DFT results

Task: estimate the DFT-LDA result for the (010) surface of Sr5SnSe6 (C2/m) (19.6 Å film).
Answer: EA 1.5 eV